At the B3LYP-D4/C-PCM with no outer waters level, [Cu(C2O4)2(H2O)]2− in water (square pyramidal, doublet, ligand bound by 4 carboxyl O; ligand, in any protonation state: oxalate) shows a O-H bond length of the most positive H of 0.970 Å, a zero-point energy of 198.9 kJ/mol and a coordination number of Cu of 5.